DFT results

transition-state theory on r2SCAN+rVV10 gives the reaction [C8H17O3P]H* + MoO2Cl2 → [C8H17O3P]MoOCl2(OH)* at a full inhibitor layer of octylphosphonic acid (bound by OctPO3H2 → PC8H18O3* + ½ H2; 5.0 per nm²), less one molecule per cell, on bare TiN(100) (1.78 nm² cell, gas at 10 Pa) (remark: not checked against measurements; a higher saddle may lie on the way; from a constrained structure, not a true saddle; its electronic state is in doubt; the product can fall back, so it assumes a further step that takes 1 s; the top may be a constrained point on the way into the layer; with estimated vibrations) a lg(r_net / s⁻¹) per site, competing pathways excluded, T = 250 °C of 1.0, a lg(r_net / s⁻¹) per site, competing pathways excluded, T = 400 °C of -0.3 and a lg(r_net / s⁻¹) per site, competing pathways excluded, T = 550 °C of -2.8. transition-state theory on optB88-vdW//r2SCAN+rVV10 predicts that the reaction Hf(NEtMe)4 → Hf(NEtMe)3* + NEtMe* (Hf(NEtMe)4 = tetrakis(ethylmethylamido)hafnium) at a full inhibitor layer of butanethiol (bound by BuSH → C4H9S* + ½ H2; 6.1 per nm²), less one molecule per cell, on bare W(110) surface (1.48 nm² cell, gas at 10 Pa) (remark: not checked against measurements; from a constrained structure, not a true saddle; the final products' energy is unknown; the reference layer relaxed to a lower form; with estimated vibrations) has a lg(r_net / s⁻¹) per site, competing pathways excluded, T = 150 °C of -80.6, a lg(r_net / s⁻¹) per site, competing pathways excluded, T = 250 °C of -66.5 and a lg(r_net / s⁻¹) per site, competing pathways excluded, T = 350 °C of -57.0. transition-state theory on r2SCAN+rVV10 predicts that the reaction C4H10O3P* + H2O → BuPO3H2 + OH* at a full inhibitor layer of butylphosphonic acid (bound by BuPO3H2 + OH* → PC4H10O3* + H2O; 3.4 per nm²) on amorphous MoO3, OH coverage 4.1 nm⁻² (native MoOx model) (1.46 nm² cell, gas at 10 Pa) (remark: this method missed its lab check on layers' densities and losses; from a constrained structure, not a true saddle; one patch of a glass that a learned potential made; with estimated vibrations) has a lg(r_net / s⁻¹) per site, competing pathways excluded, T = 150 °C of -8.7, a lg(r_net / s⁻¹) per site, competing pathways excluded, T = 250 °C of -6.4, a lg(r_net / s⁻¹) per site, competing pathways excluded, T = 350 °C of -4.9 and a lg(r_net / s⁻¹) per site, competing pathways excluded, T = 450 °C of -3.7. transition-state theory on r2SCAN+rVV10 predicts that the reaction [C6H17N2Si]* + CoCp2 → C5H5* + [C6H17N2Si]Co(C5H5)* (CoCp2 = bis(cyclopentadienyl)cobalt) at a full inhibitor layer of bis(dimethylamino)dimethylsilane (bound by SiMe2(NMe2)2 → SiC6H17N2* + ½ H2; 1.9 per nm²) on bare Ru(0001) surface (1.57 nm² cell, gas at 10 Pa) (remark: not checked against measurements; from a constrained structure, not a true saddle; the final products' energy is unknown; with estimated vibrations) has a lg(r_net / s⁻¹) per site, competing pathways excluded, T = 150 °C of -19.2, a lg(r_net / s⁻¹) per site, competing pathways excluded, T = 250 °C of -15.7 and a lg(r_net / s⁻¹) per site, competing pathways excluded, T = 350 °C of -13.3. transition-state theory on r2SCAN+rVV10 predicts that the reaction SiMe2Cl2 → SiC2H6Cl* + Cl* (SiMe2Cl2 = dichlorodimethylsilane) on bare Cu(111) surface (0.88 nm² cell, gas at 10 Pa) (remark: this method missed its lab check on sticking probabilities; the product can fall back, so it assumes a further step that takes 1 s) has a lg(r_net / s⁻¹) per site, competing pathways excluded, T = 150 °C of -4.3, a lg(r_net / s⁻¹) per site, competing pathways excluded, T = 250 °C of -3.4, a lg(r_net / s⁻¹) per site, competing pathways excluded, T = 350 °C of -3.2 and a lg(r_net / s⁻¹) per site, competing pathways excluded, T = 450 °C of -4.2. transition-state theory on ωB97M-V//r2SCAN+rVV10 predicts that the reaction [C2H6N]* + MoO2Cl2 → Cl* + [C2H6N]MoO2Cl at a full inhibitor layer of (dimethylamino)trimethylsilane (bound by SiMe3(NMe2) + F* → C2H6N* + SiC3H9F; 2.5 per nm²), less one molecule per cell, on amorphous HfO2 surface with 6.7 F atoms per nm² (1.19 nm² cell, gas at 10 Pa) (remark: not checked against measurements; one patch of a glass that a learned potential made; other bonds change too; the slab has a lower form; with estimated vibrations) has a lg(r_net / s⁻¹) per site, competing pathways excluded, T = 250 °C of -9.7, a lg(r_net / s⁻¹) per site, competing pathways excluded, T = 400 °C of -7.8 and a lg(r_net / s⁻¹) per site, competing pathways excluded, T = 550 °C of -6.5. transition-state theory on rev-vdW-DF2//r2SCAN+rVV10 gives the reaction MoO2(acac)* + H2 → MoHO2* + Hacac on Cu2O(100) with 5.6 bridging OH per nm² (a model of copper's native oxide), carrying the product of O-H* + MoO2(acac)2 → O-MoO2(acac)* + Hacac (1.43 nm² cell, gas at 10 Pa) (remark: not checked against measurements; the precursor's own reaction is doubtful) a lg(r_net / s⁻¹) per site, competing pathways excluded, T = 150 °C of -10.4, a lg(r_net / s⁻¹) per site, competing pathways excluded, T = 250 °C of -7.9, a lg(r_net / s⁻¹) per site, competing pathways excluded, T = 350 °C of -6.2 and a lg(r_net / s⁻¹) per site, competing pathways excluded, T = 450 °C of -4.9. transition-state theory on ωB97M-V//r2SCAN+rVV10 predicts that the reaction Ru(C6H6)* + H2 → Ru(H2)* + C6H6 (with the co-reactant's H-H bond parted) on hydroxylated monoclinic ZrO2(-111), with 4.5 bridging OH per nm², carrying the product of Ru(C6H6)(chd) → Ru(C6H6)* + chd (1.33 nm² cell, gas at 10 Pa) (remark: not checked against measurements; a lower path may exist; the adsorbed product is no minimum) has a lg(r_net / s⁻¹) per site, competing pathways excluded, T = 150 °C of -9.7, a lg(r_net / s⁻¹) per site, competing pathways excluded, T = 250 °C of -6.6, a lg(r_net / s⁻¹) per site, competing pathways excluded, T = 350 °C of -4.6 and a lg(r_net / s⁻¹) per site, competing pathways excluded, T = 450 °C of -3.2. transition-state theory on rev-vdW-DF2//r2SCAN+rVV10 predicts that the reaction O-H* + NiCp2 → O-Ni(C5H5)* + CpH (NiCp2 = bis(cyclopentadienyl)nickel) on a-SiO2 with a surface OH coverage of 4.1 per nm² (1.45 nm² cell, gas at 10 Pa) (remark: this method missed its lab check on sticking probabilities; its electronic state is in doubt; one patch of a glass that a learned potential made; the adsorbed and transition states count from slightly different forms of the surface; the reference surface relaxed to a lower form; the slab has a lower form) has a lg(r_net / s⁻¹) per site, competing pathways excluded, T = 150 °C of -2.8, a lg(r_net / s⁻¹) per site, competing pathways excluded, T = 250 °C of -2.2, a lg(r_net / s⁻¹) per site, competing pathways excluded, T = 350 °C of -1.8 and a lg(r_net / s⁻¹) per site, competing pathways excluded, T = 450 °C of -1.5. transition-state theory on r2SCAN+rVV10 gives the reaction N-H* + Hf(NMe2)4 → N-Hf(NMe2)3* + HNMe2 (Hf(NMe2)4 = tetrakis(dimethylamido)hafnium) at a full inhibitor layer of octylphosphonic acid (bound by OctPO3H2 + NH2* → PC8H18O3* + NH3; 4.3 per nm²) on NH2/NH-terminated amorphous Si3N4 (4.3 NH2/nm², 4.3 NH/nm²) (1.16 nm² cell, gas at 10 Pa) (remark: not checked against measurements; from a constrained structure, not a true saddle; its edge-sharing tetrahedra may be unusually reactive; one patch of a glass that a learned potential made; other bonds change too; the final products' energy is unknown; the slab has a lower form; with estimated vibrations) a lg(r_net / s⁻¹) per site, competing pathways excluded, T = 150 °C of -146.3, a lg(r_net / s⁻¹) per site, competing pathways excluded, T = 250 °C of -119.6 and a lg(r_net / s⁻¹) per site, competing pathways excluded, T = 350 °C of -101.5. transition-state theory on rev-vdW-DF2//r2SCAN+rVV10 gives the reaction O-H* + MoO2Cl2 → O-MoO2Cl* + HCl at a full inhibitor layer of (dimethylamino)dimethyl(3,3,3-trifluoropropyl)silane (bound by SiMe2(C2H4CF3)(NMe2) + H* → SiC5H10F3* + C2H7N; 1.8 per nm²), less one molecule per cell, on a-Al2O3 with a surface OH coverage of 7.2 per nm² (1.11 nm² cell, gas at 10 Pa) (remark: not checked against measurements; one patch of a glass that a learned potential made; the slab has a lower form; with estimated vibrations) a lg(r_net / s⁻¹) per site, competing pathways excluded, T = 250 °C of 4.1, a lg(r_net / s⁻¹) per site, competing pathways excluded, T = 400 °C of 3.4 and a lg(r_net / s⁻¹) per site, competing pathways excluded, T = 550 °C of 2.7. transition-state theory on HSE06-D3(BJ)//r2SCAN+rVV10 gives the reaction Ru(acac)2(CO)2 → RuC12H14O6* (in which its C bonds to the surface's O; Ru(acac)2(CO)2 = bis(acetylacetonato)dicarbonylruthenium) on amorphous TiO2 with 4.1 OH per nm² (1.46 nm² cell, gas at 10 Pa) (remark: r2SCAN+rVV10 missed its lab check on sticking probabilities; a lower, reacted state exists; one patch of a glass that a learned potential made; the product can fall back, so it assumes a further step that takes 1 s; with estimated vibrations) a lg(r_net / s⁻¹) per site, competing pathways excluded, T = 150 °C of -9.9, a lg(r_net / s⁻¹) per site, competing pathways excluded, T = 250 °C of -11.1, a lg(r_net / s⁻¹) per site, competing pathways excluded, T = 350 °C of -12.1 and a lg(r_net / s⁻¹) per site, competing pathways excluded, T = 450 °C of -12.9.